Computed values

## amorphous Ru50Zr50 with one Zr atom replaced by Ag, mean of the per-site values
PBEsol on r2SCAN geometries results
remark: not checked against measurements; a learned potential made the glass; some hops end in hardly any well; only 1 site gave a value; sites were chosen for an easy hop of the host's atom
energy barrier for hopping into an adjacent Zr vacancy: 0.34 eV